DFT results

HSE06 ΔSCF on r2SCAN+rVV10 geometries predicts that a surface O atom (bonded to H and 2 Zn; 0.3 Å above the adsorbate-free surface's top heavy atom) beside intact adsorbed PH3 on hydroxylated wurtzite ZnO(0001), with 5.6 bridging OH per nm² (coverage 0.92 per nm²) (remark: its lab check passed, but had no case like this; the slab has an unscreened polarization field; the slab's own field lowers the top's lines by roughly 0.2 eV against the substrate's; a bond of the surface opens) has a core-level O 1s binding energy (from the vacuum level of the adsorbate-free surface, calibrated to one measured line) of 534.43 eV and a core-level O 1s binding-energy shift (relative to the substrate's own line) of 1.32 eV.

r2SCAN ΔSCF on r2SCAN+rVV10 geometries predicts that a surface O atom (bonded to 5 Al; 2.1 Å below the adsorbate-free surface's top heavy atom; one of 3 alike) beside reacted SiMe2Cl2 (split into C2H6ClSi (on O) and Cl (on Al)) on bare α-Al2O3 (0001) substrate (θ = 0.73 nm⁻²) (remark: its lab check passed, but had no case like this; other products may be lower) has a core-level O 1s binding energy (from the vacuum level of the adsorbate-free surface, calibrated to one measured line) of 535.88 eV, a core-level O 1s binding-energy shift (relative to the substrate's own line) of 0.54 eV, an initial-state part of the O 1s shift (relative to the substrate's own line) of 0.60 eV and a final-state (screening) part of the O 1s shift (relative to the substrate's own line) of -0.06 eV.

r2SCAN ΔSCF on r2SCAN+rVV10 geometries gives a surface O atom (bonded to Zr, and to Hf of the adsorbate; accepting an H bond from O; 0.4 Å above the adsorbate-free surface's top heavy atom) beside the adsorbed product of the step O-Hf(NEtMe)3* + H2O → O-Hf(NEtMe)2(OH)* + HNEtMe (earlier: Hf(NEtMe)4 binds at O-H and loses NEtMe as HNEtMe) on hydroxylated monoclinic ZrO2(-111), with 4.5 bridging OH per nm² (coverage 0.75 per nm²) (remark: its lab check passed, but had no case like this; the product may have lower forms) a core-level O 1s binding energy (from the vacuum level of the adsorbate-free surface, calibrated to one measured line) of 534.54 eV, a core-level O 1s binding-energy shift (relative to the substrate's own line) of -0.12 eV, an initial-state part of the O 1s shift (relative to the substrate's own line) of -0.21 eV and a final-state (screening) part of the O 1s shift (relative to the substrate's own line) of 0.09 eV.

HSE06 ΔSCF on r2SCAN+rVV10 geometries predicts that a surface O atom (bonded to 2 Sn, and to In of the adsorbate; 0.7 Å below the adsorbate-free surface's top heavy atom; one of 2 alike) beside the adsorbed product of the step O-H* + O-InMe2* → (O)2InMe* + CH4 (earlier: InMe3 binds at O-H and loses Me as CH4) on hydroxylated rutile SnO2(110) slab, 4.7 terminal OH and 4.7 μ-OH per nm² (θ = 0.78 nm⁻²) (remark: its lab check passed, but had no case like this; the product may have lower forms) has a core-level O 1s binding energy (from the vacuum level of the adsorbate-free surface, calibrated to one measured line) of 535.45 eV and a core-level O 1s binding-energy shift (relative to the substrate's own line) of -0.58 eV.

r2SCAN ΔSCF on r2SCAN+rVV10 geometries predicts that a surface O atom (bonded to H and 2 Hf; donating an H bond to O; 0.2 Å above the adsorbate-free surface's top heavy atom) beside reacted acetylacetone (enol) (split into C5H7O2 (on Hf) and H (on O)) on bare amorphous HfO2 substrate (θ = 0.84 nm⁻²) (remark: its lab check passed, but had no case like this; one small patch, and a learned potential made the glass; other products may be lower) has a core-level O 1s binding energy (from the vacuum level of the adsorbate-free surface, calibrated to one measured line) of 537.50 eV, a core-level O 1s binding-energy shift (relative to the substrate's own line) of 1.90 eV, an initial-state part of the O 1s shift (relative to the substrate's own line) of 0.89 eV and a final-state (screening) part of the O 1s shift (relative to the substrate's own line) of 1.01 eV.

PBEsol ΔSCF on r2SCAN+rVV10 geometries gives an O atom (in C4H10AlO; bonded to C and Al, and to Si of the surface) of reacted AlMe2(OiPr) (split into C4H10AlO (on Ge and Si) and CH3 (on Si)) on Si0.5Ge0.5(100)-p(2×2) (clean, asymmetric-dimer model) (θ = 0.82 nm⁻²) (remark: its lab check passed, but had no case like this; one random arrangement of the alloy; other products may be lower) a core-level O 1s binding energy (from the vacuum level of the adsorbate-free surface, calibrated to one measured line) of 538.02 eV.

HSE06 ΔSCF on r2SCAN+rVV10 geometries gives a surface O atom (bonded to H and 2 La, and to Ti of the adsorbate; 0.1 Å above the adsorbate-free surface's top heavy atom) beside the adsorbed product of the step O-Ti(NMe2)3* + H2O → O-Ti(NMe2)2(OH)* + HNMe2 (earlier: Ti(NMe2)4 binds at O-H and loses NMe2 as HNMe2) on hydroxylated (0001) slab of hexagonal La2O3 (OH coverage: 10.0 nm⁻²) (θ = 0.83 nm⁻²) (remark: its lab check passed, but had no case like this; one of several forms of this termination; the surface is metastable, as it has a lower form; the product may have lower forms; a little less sure, as it converged slowly) a core-level O 1s binding energy (from the vacuum level of the adsorbate-free surface, calibrated to one measured line) of 534.68 eV.

RPBE ΔSCF on r2SCAN+rVV10 geometries predicts that an O atom (bonded to C and Si, and to Cu of the surface; one of 2 alike) of intact adsorbed Si(OMe)4 on uncovered (111) face of copper (θ = 1.14 nm⁻²) (remark: its lab check passed, but had no case like this) has a core-level O 1s binding energy (from the Fermi level, calibrated to one measured line) of 532.91 eV.

r2SCAN ΔSCF on r2SCAN+rVV10 geometries gives a surface O atom (bonded to H and Si, and to Ga of the adsorbate; donating an H bond to O; 0.1 Å below the adsorbate-free surface's top heavy atom) beside the adsorbed product of the step O-GaCl2* + Sb(SiMe3)3 → O-GaCl(Sb(SiMe3)2)* + SiMe3Cl (earlier: GaCl3 monomer binds at O-H and loses Cl as HCl) on (101) surface of α-cristobalite SiO2 with a single-silanol density of 4.9 nm⁻² (θ = 0.61 nm⁻²) (remark: its lab check passed, but had no case like this; the product may have lower forms; less sure, as electrons probably drifted into a level that the hole pulls down) a core-level O 1s binding energy (from the vacuum level of the adsorbate-free surface, calibrated to one measured line) of 539.19 eV, a core-level O 1s binding-energy shift (relative to the substrate's own line) of 1.22 eV and a final-state (screening) part of the O 1s shift (relative to the substrate's own line) of -0.18 eV.

PBEsol ΔSCF on r2SCAN+rVV10 geometries predicts that an O atom (bonded to 3 Ti of the surface; one of 4 alike) of reacted RuO4 (split into Ru (on Ti) and 4 × O (on Ti)) on bare TiN(111), ending in Ti (θ = 1.08 nm⁻²) (remark: its lab check passed, but had no case like this; other products may be lower) has a core-level O 1s binding energy (from the Fermi level, calibrated to one measured line) of 530.28 eV.

r2SCAN ΔSCF on r2SCAN+rVV10 geometries predicts that a surface O atom (bonded to 4 Ga; 1.5 Å below the adsorbate-free surface's top heavy atom) beside reacted BCl3 (split into BCl2 (on Ga and O) and Cl (on Ga)) on bare β-Ga2O3(010) (coverage 0.73 per nm²) (remark: its lab check passed, but had no case like this; the surface is metastable, as it has a lower form; other products may be lower) has a core-level O 1s binding energy (from the vacuum level of the adsorbate-free surface, calibrated to one measured line) of 536.84 eV, a core-level O 1s binding-energy shift (relative to the substrate's own line) of 0.50 eV, an initial-state part of the O 1s shift (relative to the substrate's own line) of 0.86 eV and a final-state (screening) part of the O 1s shift (relative to the substrate's own line) of -0.36 eV.

r2SCAN ΔSCF on r2SCAN+rVV10 geometries gives an O atom (bonded to N, and to Al of the surface) of intact adsorbed NO on uncovered (111) face of aluminum (θ = 0.91 nm⁻²) (remark: its lab check passed, but had no case like this; at best metastable, as a reacted form is lower) a core-level O 1s binding energy (from the Fermi level, calibrated to one measured line) of 530.33 eV.

HSE06 ΔSCF on r2SCAN+rVV10 geometries predicts that a surface O atom (bonded to H and Ta, and to Hf of the adsorbate; level with the adsorbate-free surface's top heavy atom) beside the adsorbed product of the step O-H* + O-Hf(NMe2)3* → (O)2Hf(NMe2)2* + HNMe2 (earlier: Hf(NMe2)4 binds at O-H and loses NMe2 as HNMe2) on amorphous Ta2O5 with a surface OH density of 4.7 nm⁻² (θ = 0.79 nm⁻²) (remark: its lab check passed, but had no case like this; one small patch, and a learned potential made the glass; the surface is metastable, as it has a lower form; the product may have lower forms) has a core-level O 1s binding energy (from the vacuum level of the adsorbate-free surface, calibrated to one measured line) of 537.35 eV and a core-level O 1s binding-energy shift (relative to the substrate's own line) of 2.04 eV.

r2SCAN ΔSCF on r2SCAN+rVV10 geometries gives a surface O atom (bonded to Ge, and to Ti of the adsorbate; level with the adsorbate-free surface's top heavy atom) beside the adsorbed product of the step O-H* + TiCl4 → O-TiCl3* + HCl on Ge(100)-(2×1) with one OH and one H coadsorbed on each dimer in a non-alternating arrangement along the row (θ = 0.78 nm⁻²) (remark: its lab check passed, but had no case like this; the product may have lower forms) a core-level O 1s binding energy (from the vacuum level of the adsorbate-free surface, calibrated to one measured line) of 535.83 eV.

r2SCAN ΔSCF on r2SCAN+rVV10 geometries gives an O atom (in C2CoNO3; bonded to C; one of 2 alike) of the adsorbed product of the step Co(CO)3(NO) → Co(CO)2(NO)* + CO on (0001) surface of β-Si3N4 with NH2 and NH coverages of 6.0 and 6.0 nm⁻² (θ = 0.67 nm⁻²) (remark: its lab check passed, but had no case like this; the product may have lower forms; less sure, as electrons probably drifted into a level that the hole pulls down) a core-level O 1s binding energy (from the vacuum level of the adsorbate-free surface, calibrated to one measured line) of 537.29 eV.

HSE06 ΔSCF on r2SCAN+rVV10 geometries predicts that an O atom (in Br2HOTi; bonded to H and Ti, and to Ti of the surface) of the adsorbed product of the step O-TiBr3* + H2O → O-TiBr2(OH)* + HBr (earlier: TiBr4 binds at O-H and loses Br as HBr) on OH-terminated anatase TiO2(001) (4.7 terminal OH nm⁻²) (θ = 0.78 nm⁻²) (remark: its lab check passed, but had no case like this; the real surface's full reconstruction is left out; the product may have lower forms) has a core-level O 1s binding energy (from the vacuum level of the adsorbate-free surface, calibrated to one measured line) of 537.39 eV and a core-level O 1s binding-energy shift (relative to the substrate's own line) of 1.63 eV.